Simulation summary

Calculations on the band of the symmetric C-H stretch of CH3 bonded to Si (3 modes per cell) at the reacting site after the step O-H* + SiMe3(NMe2) → O-SiMe3* + HNMe2 on (2×1)-reconstructed Si(100) surface with each dimer capped by one OH and one H and all OH on the same side of the row (cell area 1.2 nm²) with DFT (PBEsol) (remark: not checked against measurements; the product may have lower forms) yield a surface-normal component of the infrared intensity per cell of 3.6 km/mol.

With rev-vdW-DF2, we obtain for the band of the symmetric Mo-Cl stretch of Cl bonded to Mo (one mode per cell) at the reacting site before the step O-MoCl4* + NH3 → O-MoCl3(NH2)* + HCl (earlier: MoCl5 binds at O-H and loses Cl as HCl) on (101)-oriented alpha-cristobalite SiO2 with 4.9 Q3 Si-OH surface sites per nm² (cell area 1.6 nm²) (remark: not checked against measurements) a surface-normal component of the infrared intensity per cell of 18 km/mol.